Simulation summary

Crystal; Symmetry; Case; Functional; Remark; Mean radial displacement of the defect's first coordination shell (positive outward) [angstrom]; Maximum change in position of a host atom [angstrom]
Th2NAsO; P3m1, no. 156; neutral thorium monovacancy (next to 1 N and 3 O), 30-atom cell; DFT-r2SCAN; -; 0.334; 2.077
SiSn; Fmmm; neutral Sn-on-Si antisite, 48-atom cell; DFT-r2SCAN; -; 0.176; 0.201
Mn3Se4Te2; P3m1, no. 156; neutral manganese monovacancy (site 2 of 3), 36-atom cell; rVV10; -; 0.011; 0.206
WSc2Ba3O9; P-3m1, no. 164; neutral barium monovacancy (site 1 of 2), 30-atom cell; DFT-r2SCAN; -; 0.032; 0.080
PtRhMo2; P4/mmm, no. 123; neutral molybdenum-on-platinum antisite, 32-atom cell; DFT-r2SCAN; -; -0.007; 0.033
Ga3AgPt4Ca2; P-4m2, no. 115; neutral platinum monovacancy (site 1 of 3), 30-atom cell; DFT-r2SCAN; -; -0.137; 0.141
Al3IrRu2Sc3; P-62m, no. 189; neutral scandium monovacancy, 27-atom cell; DFT-r2SCAN; -; -0.032; 0.215
Al3InP3As; R3m, no. 160; neutral indium-on-phosphorus antisite (next to 1 Al and 3 In), 32-atom cell; DFT-r2SCAN; -; 0.170; 0.391
Fe4RhNi3; Pmma; neutral Rh-on-Ni antisite (site 3 of 3), 32-atom cell; DFT-r2SCAN; doubtful: the cells may differ in a second way, such as a distortion that only some of them made, so their differences needn't come from the stated change; 0.049; 0.189
Ga2PtRh3; P2/m, no. 10; neutral platinum monovacancy, 24-atom cell; DFT-r2SCAN; -; -0.037; 0.114
ordered GaP0.875As0.125; R3, no. 146; neutral phosphorus monovacancy (site 1 of 3), 32-atom cell; DFT-r2SCAN; -; -0.092; 0.663
YAu6Al; C2/m; neutral Al vacancy, 32-atom cell; DFT-PBEsol; -; -0.029; 0.095
IrTiGe; Pnma, no. 62; neutral germanium monovacancy, 24-atom cell; DFT-r2SCAN; -; -0.214; 0.360
Rh3Ti5; P63/mcm, no. 193; neutral titanium monovacancy (8-fold site), 32-atom cell; DFT-r2SCAN; -; -0.113; 0.338
La8Ge5Bi; I-4, no. 82; neutral lanthanum monovacancy (10-fold site), 28-atom cell; DFT-r2SCAN; -; -0.012; 0.434
Ca2Ni2Zn; Immm; neutral Ni vacancy, 40-atom cell; DFT-r2SCAN; -; 0.051; 0.337
ordered RuGe0.5Sn0.5; P4/mmm, no. 123; neutral ruthenium monovacancy, 32-atom cell; DFT-r2SCAN; -; -0.031; 0.088
GeSi5; C2; neutral Si-on-Ge antisite, 48-atom cell; DFT-r2SCAN; -; -0.036; 0.036
AlInV4C2; P-6m2, no. 187; neutral aluminum-on-vanadium antisite (site 2 of 2), 32-atom cell; DFT-r2SCAN; -; 0.026; 0.058
ScRh2NiB; P4/mmm; neutral B vacancy, 30-atom cell; DFT-r2SCAN; -; -0.088; 0.185
SnGeIn4Se8; R3m; neutral Sn-on-In antisite (6-fold site), 28-atom cell; DFT-r2SCAN; -; 0.082; 0.324
Fe2IrCo5; I4/mmm; neutral Fe vacancy, 32-atom cell; DFT-r2SCAN; -; -0.028; 0.092
AlSrSi2; P-3m1, no. 164; neutral aluminum monovacancy, 32-atom cell; DFT-r2SCAN; -; -0.042; 0.063
La5Ru3Al2; I213; neutral Al vacancy, 40-atom cell; DFT-r2SCAN; -; 0.339; 0.381